{"formula": "zinc blende gallium arsenide", "sg": "F-43m", "case": "gallium-on-arsenic antisite paired with a gallium-on-arsenic antisite, charge 0, spin 1, about Cs symmetry, nucleus: As with 4 Ga at 2.45 to 2.47 Å, 3.91 Å from the atom with the most spin", "xc": "HSE", "remark": "the ground state is unsure", "quadrupole coupling eQVzz/h of ⁷⁵As [MHz]": 19.2, "field-gradient asymmetry η": 0.46, "net spin on the atom (in its Voronoi cell) [electrons]": 0.119, "net s spin on the atom (in its PAW sphere) [electrons]": 0.004, "net p spin on the atom (in its PAW sphere) [electrons]": 0.062, "net d spin on the atom (in its PAW sphere) [electrons]": 0.002}